Computed values

When orthorhombic La7Sr (Immm, orthorhombic) is calculated with PET-OMAD-S (machine-learned potential) (remark: doubtful: it relaxed to a cell whose proportions differ from the given one's by over 8%; without LO-TO splitting), the highest optical phonon frequency at Γ is 94 cm⁻¹.